Calculated properties

[r2SCAN] Au3CrTi4 (space group P4/mmm): resistivity times mean free path along worst axis = 74.4 ×10⁻¹⁶ Ω m²